Simulation summary

We ran HSE on Zr3Bi2 (R-3m) (on the lattice of Ti3Bi2) and found that its computed E_gap is 0.00 eV.
We ran r²SCAN on tetragonal Ag-Au-Al compound Ag3AuAl4 (P4/mmm) and found that its computed E_gap is 0.00 eV.